ScCo (Pm-3m); GGA-PBE; ΔE<sub>f</sub>: -0.36 eV/atom